DFT results

compound  system  method  remark  E_B(Zn 2p3/2) (adsorbate-free surface E_vac = 0, calibrated to one experimental line) [eV]
amorphous InGaZnO4 with 6.9 OH per nm²  Zn atom (bonded to 2 O of the surface) of the adsorbed product of the step O-H* + O-ZnEt* → (O)2Zn* + C2H6 (earlier: ZnEt2 binds at O-H and loses Et as C2H6), coverage 0.86 per nm²  HSE06 ΔSCF on r2SCAN+rVV10 geometries  its lab check passed, but had no case like this; one small patch, and a learned potential made the glass; the surface is metastable, as it has a lower form; its calibration, in a metal, may not carry over; the product may have lower forms  1027.84
hydroxylated wurtzite ZnO(0001), with 5.6 bridging OH per nm²  surface Zn atom (bonded to 3 O, and to C of the adsorbate; 1.0 Å below the adsorbate-free surface's top heavy atom) beside reacted InMe3 (split into C2H6In (on O) and CH3 (on Zn)), coverage 0.92 per nm²  HSE06 ΔSCF on r2SCAN+rVV10 geometries  its lab check passed, but had no case like this; the slab has an unscreened polarization field; the slab's own field lowers the top's lines by roughly 0.2 eV against the substrate's; its calibration, in a metal, may not carry over; other products may be lower  1023.95